Computed values

- MgSe/Mg0.1875Cd0.8125Se heterostructure, pseudomorphic on GaSb(001): HSE06 with spin–orbit coupling electron barrier from MgSe into Mg0.1875Cd0.8125Se -1.06 eV, hole barrier from MgSe into Mg0.1875Cd0.8125Se -0.579 eV, calculated band gap Eg of MgSe 3.36 eV, calculated band gap Eg of Mg0.1875Cd0.8125Se 1.72 eV